First-principles data

compound	space group	measured	functional	result
AlTaO4	C2/m	-	HSE06 hybrid DFT	electronic contribution to the dielectric constant 3.50; refractive index n 1.87; birefringence Δn 0.073; normal-incidence reflectance below the band gap 0.092; electronic polarizability volume 7.65 Å³ per formula unit
BaSn(PO4)2	P-3	-	HSE06 hybrid DFT	electronic contribution to the dielectric constant 2.79; refractive index n 1.67; birefringence Δn 0.017; normal-incidence reflectance below the band gap 0.063; electronic polarizability volume 14.6 Å³ per formula unit
Ba2P7I	P21/m	-	r2SCAN and r2SCAN+rVV10	electronic contribution to the dielectric constant 6.41; ionic permittivity 4.72; refractive index n 2.53; birefringence Δn 0.050; normal-incidence reflectance below the band gap 0.188; electronic polarizability volume 40.8 Å³ per formula unit
Cu2KSe4Ta	No. 40	-	HSE06 hybrid DFT	electronic contribution to the dielectric constant 5.21; refractive index n 2.28; birefringence Δn 0.169; normal-incidence reflectance below the band gap 0.153; electronic polarizability volume 28.2 Å³ per formula unit
B2H4Li2O8	No. 14	-	HSE06 hybrid DFT	electronic contribution to the dielectric constant 2.31; refractive index n 1.52; birefringence Δn 0.098; normal-incidence reflectance below the band gap 0.043; electronic polarizability volume 9.68 Å³ per formula unit
skutterudite IrP3	No. 204	-	HSE06 hybrid DFT	electronic contribution to the dielectric constant 11.9; refractive index n 3.45; birefringence Δn 0.000; normal-incidence reflectance below the band gap 0.303; electronic polarizability volume 12.2 Å³ per formula unit
C10H8Cl2MnN2	No. 50	-	r2SCAN+rVV10 and HSE06	electronic contribution to the dielectric constant 3.09; ionic permittivity 1.35; refractive index n 1.76; birefringence Δn 0.329; normal-incidence reflectance below the band gap 0.075; electronic polarizability volume 24.5 Å³ per formula unit
C2Cl2O4Pb2	No. 12	-	HSE06 hybrid DFT	electronic contribution to the dielectric constant 4.06; refractive index n 2.01; birefringence Δn 0.156; normal-incidence reflectance below the band gap 0.113; electronic polarizability volume 19.9 Å³ per formula unit
Mg6Sn2Ge	P-3m1	-	HSE06 hybrid DFT	electronic contribution to the dielectric constant 15.2; refractive index n 3.90; birefringence Δn 0.015; normal-incidence reflectance below the band gap 0.351; electronic polarizability volume 43.2 Å³ per formula unit
KHC4O4Cl2	No. 1	-	HSE06 hybrid DFT	electronic contribution to the dielectric constant 2.58; refractive index n 1.61; birefringence Δn 0.229; normal-incidence reflectance below the band gap 0.054; electronic polarizability volume 14.5 Å³ per formula unit
LaBiO2S	P3m1	-	r2SCAN meta-GGA	electronic contribution to the dielectric constant 6.59; ionic permittivity 28.8; refractive index n 2.57; birefringence Δn 0.006; normal-incidence reflectance below the band gap 0.193; electronic polarizability volume 14.9 Å³ per formula unit
ReTeS	F-43m	-	r2SCAN meta-GGA	electronic contribution to the dielectric constant 15.3; ionic permittivity 0.68; refractive index n 3.91; birefringence Δn 0.000; normal-incidence reflectance below the band gap 0.351; electronic polarizability volume 12.8 Å³ per formula unit
Cd2SSe2Zn	No. 36	-	HSE06 hybrid DFT	electronic contribution to the dielectric constant 5.73; refractive index n 2.39; birefringence Δn 0.017; normal-incidence reflectance below the band gap 0.169; electronic polarizability volume 21.9 Å³ per formula unit
LiVSi2O6	C2/c	-	r2SCAN+U and HSE06	electronic contribution to the dielectric constant 3.09; ionic permittivity 5.46; refractive index n 1.76; birefringence Δn 0.056; normal-incidence reflectance below the band gap 0.076; electronic polarizability volume 10.2 Å³ per formula unit
F4LiLu	No. 88	refractive index 1.468 (scheelite, at 632.8 nm, in the basal plane, 300 K)	HSE06 hybrid DFT	electronic contribution to the dielectric constant 2.21; refractive index n 1.49; birefringence Δn 0.026; normal-incidence reflectance below the band gap 0.038; electronic polarizability volume 4.70 Å³ per formula unit
CaO5Ti2	No. 59	-	HSE06 hybrid DFT	electronic contribution to the dielectric constant 3.72; refractive index n 1.93; birefringence Δn 0.059; normal-incidence reflectance below the band gap 0.101; electronic polarizability volume 11.6 Å³ per formula unit